Calculated properties

At the DFT-HSE06 level, a slab model of the (11-20) surface of RbCrVCl6 (~9 Å thick) shows a computed VBM–CBM gap of 0.45 eV.

According to DFT (LDA), ordered GaTe0.5Se0.5 (P2/m) has a formation energy from the elements of -0.41 eV per atom.

At the SevenNet-l3i5+D3(BJ) (machine-learned potential) level, ordered Sn0.5Ge0.5Sb2Te4 (Pm) shows a polycrystalline shear modulus in the Voigt-Reuss-Hill approximation of 16.52 GPa, a Young's modulus E in the Hill approximation of 44.30 GPa and a VRH Poisson's ratio of 0.341.

At the DFT-HSE06 level, Bi3InSe6(010) (P21/m) (thickness t = 6.2 Å) shows a computed min. direct gap of 1.832 eV.